Crystal	Symmetry	Case	Functional	Remark	Defect relaxation volume for q = 0 [Å^3]
monoclinic hafnium dioxide	P2_1/c	defect pair of an oxygen vacancy and a niobium-for-hafnium substitution, minimum-energy configuration at every charge state	r²SCAN	not checked against measurements	-2.7